Simulation summary

optB88-vdW//rev-vdW-DF2 gives CH3O adsorbed on Ru(0001) precovered with 2.9 CH2CHCH2 per nm² (1.02 nm² cell) (remark: the same calculation in rev-vdW-DF2 missed its lab check on clean surfaces) a formation energy taking CH4(g), H2O(g) and H2(g) as reference states of 0.40 eV and a ΔΔE_ads vs. clean surface (positive = weaker binding) of 0.13 eV. RPBE//rev-vdW-DF2 predicts that CH3CHI adsorbed on Pt(111) (remark: the same calculation in rev-vdW-DF2 missed its lab check) has a formation energy taking CH4(g), HI(g) and H2(g) as reference states of 1.67 eV. r2SCAN+rVV10 predicts that an O vacancy in the near-interface region of amorphous SiO2 on a single MoS2 layer (in a-SiO2, 3.2 Å from interface 2, site bonded to 2 Si, EF at the monolayer MoS2 VBM, referenced to molecular O2) (remark: one site in one model; not checked against measurements) has a defect formation energy in charge state +1 of 7.01 eV and a defect formation energy in charge state 0 of 5.91 eV. RPBE//rev-vdW-DF2 predicts that CH3O on CO-precovered Mo(110) (12.5 CO/nm²) (surface cell area 1.12 nm²) (remark: the same calculation in rev-vdW-DF2 missed its lab check on clean surfaces) has a formation energy taking CH4(g), H2O(g) and H2(g) as reference states of 1.94 eV and a ΔΔE_ads vs. clean surface (positive = weaker binding) of 1.64 eV. rev-vdW-DF2 predicts that SiHI2* on NbSi2(10-12) (Si-terminated) with 5.2 I per nm² pre-adsorbed (surface cell area 1.53 nm²) (remark: this method missed its lab check on clean surfaces; the surface itself rearranges) has a formation energy taking HI(g), SiH4(g) and H2(g) as reference states of -1.97 eV. optB88-vdW//rev-vdW-DF2 gives cyclo[C(CH3)CH2CH2CH2CH2] adsorbed on the mixed Sc/Si termination of ScSi(010), axes labelled c < a < b (remark: the same calculation in rev-vdW-DF2 missed its lab check) an energy of formation from CH4(g) and H2(g) of 3.71 eV. RPBE//rev-vdW-DF2 predicts that Ni(EtCp) adsorbed on Al-terminated Ni2Al3(10-11) (remark: the same calculation in rev-vdW-DF2 missed its lab check) has a formation energy w.r.t. Ni(s) + CH4(g) + H2(g) of 6.23 eV. HSE06 gives interstitial oxygen in amorphous indium gallium zinc oxide (In:Ga:Zn = 3:2:1) (mean over 4 sites with 2 In + 1 Ga around the defect's anion, Fermi level at the conduction band minimum, against ½O2) (remark: a learned potential made the glass; not checked against measurements, and a related check on crystals missed) a formation energy in charge state -2 of -0.74 eV. RPBE//rev-vdW-DF2 predicts that H on tetragonal WSi2(112), Si-terminated and precovered with 4.0 N(CH3)2 fragments/nm² (surface cell area 1.24 nm²) (remark: the same calculation in rev-vdW-DF2 missed its lab check on clean surfaces) has a formation energy w.r.t. H2 gas of -0.37 eV and a ΔΔE_ads vs. clean surface (positive = weaker binding) of 0.15 eV. RPBE//rev-vdW-DF2 predicts that SiH2CH3 on Co/Si-terminated CoSi(100) with 3.2 Me-amd nm⁻² preadsorbed (1.56 nm² cell, Me-amd: N,N'-dimethylacetamidinate) (remark: the same calculation in rev-vdW-DF2 missed its lab check on clean surfaces; the layer has a lower arrangement that the search missed) has a formation energy taking CH4(g), SiH4(g) and H2(g) as reference states of 1.24 eV. HSE06 gives hafnium substituting for zinc near the interface of amorphous HfO2 on amorphous InGaZn4O7 (1.5 Å into the amorphous InGaZn4O7 from interface 1, at a site bonded to 4 O, Fermi level at the VBM of amorphous InGaZn4O7, against hcp Hf and hcp Zn) (remark: one site in one model; includes a wider rearrangement of the stack; not converged with the cell's size; a hybrid's energy for a metal is a doubtful reference; not checked against measurements) a defect formation energy in charge state +2 of -10.48 eV. r²SCAN predicts that Si on Al's site near the interface of Al2O3 on Si(001) (7.1 Å into the amorphous Al2O3 from interface 2, the lower (001) face of Si against Al2O3, at a site bonded to 5 O, Fermi level at the VBM of Si, against Si and fcc Al) (remark: one site in one model; includes a wider rearrangement of the stack; not converged with the cell's size; not checked against measurements) has a defect formation energy in charge state +1 of 1.06 eV. rev-vdW-DF2 gives CHOH/Rh(211) (methylcyclopentadienyl precoverage 1.7 nm⁻²) (surface cell area 1.78 nm²) (remark: this method missed its lab check on clean surfaces; the layer has a lower arrangement that the search missed) a formation energy taking CH4(g), H2O(g) and H2(g) as reference states of 0.65 eV. HSE06 predicts that nitrogen vacancy (V_N) in the vicinity of the Al2O3/Al0.25Ga0.75N(0001) interface (0.9 Å into the Al0.25Ga0.75N from interface 2, the N face, (000-1), of Al0.25Ga0.75N against Al2O3, at a site bonded to 1 Al + 3 Ga, Fermi level at the VBM of Al0.25Ga0.75N, against N2 molecules) (remark: one site in one model; the defect moves or rebonds away from this site; includes a wider rearrangement of the stack; not converged with the cell's size; not checked against measurements) has a defect formation energy in charge state +3 of -2.56 eV. HISS predicts that V_Si near the SiO2/4H-SiC(1-100) interface (1.0 Å into the 4H-SiC from interface 1, at a site bonded to 3 C + 1 O, Fermi level at the VBM of 4H-SiC, against Si) (remark: one site in one model; includes a wider rearrangement of the stack; its rebonding leaves an atom further out short of a bond; not converged with the cell's size; not checked against measurements) has a defect formation energy in charge state -2 of 13.03 eV and a defect formation energy in charge state -3 of 17.11 eV. r²SCAN predicts that an O vacancy in amorphous SnO2 (mean over sites, Fermi level at the conduction band minimum, against ½O2) (remark: a learned potential made the glass; not checked against measurements) has a formation energy in charge state +2 of 1.53 eV. optB88-vdW//rev-vdW-DF2 predicts that adsorbed Al(C2H5)Cl on the Al/Cu-terminated (001) facet of the η2 phase of CuAl (lattice parameters a > c > b) (remark: the same calculation in rev-vdW-DF2 missed its lab check) has an E_form using solid Al and CH4, HCl and H2 gases as references of -1.16 eV. DD-PBE0 gives the N2 interstitial in amorphous Ga-Zn oxide with a cation ratio of Ga:Zn = 1:2 (at the edge of a void, where it stays intact as N2 at net charge 0, one N attached to Zn at 2.42 Å and the other with no metal neighbor, electron chemical potential at the CBM, N2 gas reservoir) (remark: a learned potential made the glass; not checked against measurements; without dispersion; one site in one model) a formation energy in charge state 0 of 0.96 eV. HSE06 (relaxed in HSE06) gives amorphous indium tin oxide (In:Sn = 1:1 in atomic ratio) with interstitial hydrogen (averaged across sites, EF at the CBM, relative to half the H2 energy) (remark: a learned potential made the glass; not checked against measurements) a formation energy in charge state +1 of -1.26 eV and a formation energy in charge state -1 (hydride configurations only for charge -1) of 1.67 eV. r²SCAN gives a Ga vacancy near the interface of Al2O3 on the Ga-terminated surface of GaAs(001) (0.1 Å into the GaAs from interface 1, the upper cation-terminated (001) face of GaAs against Al2O3, at a site bonded to 2 As + 3 O, Fermi level at the VBM of GaAs, against α-Ga) (remark: one site in one model; includes a wider rearrangement of the stack; not converged with the cell's size; not checked against measurements) a defect formation energy in charge state 0 of 3.12 eV, a defect formation energy in charge state -2 of 3.46 eV and a defect formation energy in charge state -3 of 3.84 eV. r2SCAN+rVV10//rev-vdW-DF2 predicts that cyclo[CCH2CH2CHCHCH2CH2CH] adsorbed on Ir(111) precovered with 3.7 N per nm² (1.61 nm² cell) (remark: the same calculation in rev-vdW-DF2 missed its lab check on clean surfaces) has an energy of formation from CH4(g) and H2(g) of 7.16 eV. RPBE//rev-vdW-DF2 gives CCC adsorbed on Co/Si-terminated CoSi2(110) (remark: the same calculation in rev-vdW-DF2 missed its lab check) an energy of formation from CH4(g) and H2(g) of 6.38 eV. HISS gives a Ga vacancy near the interface of pseudomorphic Al0.25Ga0.75N on GaN(0001) (4.2 Å into the GaN from interface 2, the N face, (000-1), of GaN against Al0.25Ga0.75N, at a site bonded to 4 N, Fermi level at the VBM of GaN, against α-Ga) (remark: one site in one model; a hybrid's energy for a metal is a doubtful reference; not checked against measurements) a defect formation energy in charge state 0 of 8.02 eV, a defect formation energy in charge state -1 of 9.78 eV, a defect formation energy in charge state -2 of 12.05 eV and a defect formation energy in charge state -3 of 14.75 eV. r²SCAN gives amorphous gallium zinc oxide (Ga:Zn = 2:1 in atomic ratio) with interstitial oxygen (at a site where it rests at charge 0 as a peroxide ion, with O bonded to Ga at 1.95 Å, Zn at 2.03 Å, Ga at 2.03 Å, and O bonded to Ga at 1.99 Å, Zn at 2.22 Å, Fermi level at the conduction band minimum, against ½O2) (remark: a learned potential made the glass; not checked against measurements, and a related check on crystals missed; one site in one model; includes a lasting rearrangement of the glass) a formation energy in charge state -2 of -1.73 eV.